According to LAK on r²SCAN geometries, the P-4m2 phase of GaAlAs2 in which oxygen substitutes for 6.25% of the arsenic atoms (1.4×10²¹ dopants per cm³) (ordered alloy, periodic array of neutral dopants, at the undoped r2SCAN lattice, site symmetry mm2, no spin-orbit coupling) (remark: not checked against measurements; another form is close in energy, and other methods may prefer it; the conduction band edge is ill-defined) has a shift on doping of the fourth-lowest level into which the conduction band edge splits (majority spin) of 0.537 eV and a spectral weight of the fourth-lowest level into which the conduction band edge splits (majority spin) of 25 %. At the r²SCAN on r²SCAN+rVV10 geometries level, substitutionally doped 2H-WSe2 (P63/mmc, Cl on Se, site fraction 6.25%, N_Cl = 2.0×10²¹ cm⁻³) (non-SOC calculation, bulk layered phase, ordered array of charge-neutral dopants, undoped lattice constants from r2SCAN+rVV10) (remark: not checked against measurements) shows a fourth-lowest split CBM level, shift on doping of 0.207 eV and a CB-edge spectral weight in the fourth-lowest split level of 9 %.